Calculated properties

Within DFT-HSE06, a C atom occupying a S lattice site (site 4 of 5) in 15R-zinc monosulfide (x_C = 5%) is found to have a theoretical largest spacing between adjacent energy levels near the Fermi level of 2.949 eV and a theoretical E_LUMO − E_HOMO of 0.000 eV. Experiment gives undoped ZnS (phase not stated) a band gap of 3.8 eV (298 K).
Within r2SCAN+D3(BJ)-ATM, a neutral Se vacancy in Sc4As3Se in Cmmm (32-atom cell, from the pure elements) (remark: doubtful: it includes the strain energy of another functional's geometry) is found to have a ΔE_f of 4.67 eV.
strontium tin oxide (SrSnO3) in R-3c was studied in DFT-PBEsol, where its formation energy from the elements equals -2.35 eV atom⁻¹.
Within DFT-r2SCAN, the (100) surface plane of stishovite (silicon(IV) oxide) (slab thickness = 8.4 Å) is found to have a surface energy of 1.34 J/m^2. As measured, SiO2 (amorphous) has a mean surface energy of 0.259 J/m² (296 K, heat of solution).
Within DFT-r2SCAN, P substituting for O (next to 4 Cu) in Ag2Cu2O3 in Fddd (1 in 12) is found to have a N(E) within ~0.4 eV of E_F of 0.187 states/eV per atom, a spin polarisation of the electronic states near the Fermi level of -37.54 %, a total magnetic moment per cell of 3 μB and a maximum spin magnetic moment on a single atom of 0.553 μB.
Within PET-MAD-S 1.6 (machine-learned potential), the (110) Hf3SiN surface in Cmcm (slab thickness = 12.9 Å) is found to have a surface energy of 2.38 J/m^2.
Within DFT-PBEsol, a (100)-oriented slab of HfZrZn4 (thickness ≈ 8 Å, indexed as {11-20} in the underlying hexagonal cell, Hg substituted for the outermost Zn) is found to have a N(E) within ~0.2 eV of E_F of 0.789 states/eV per atom.
SrBi2HfO6 in R3 was studied in DD-RSH-CAM, where its theoretical largest spacing between adjacent energy levels near the Fermi level equals 4.781 eV and its theoretical E_LUMO − E_HOMO equals 4.781 eV.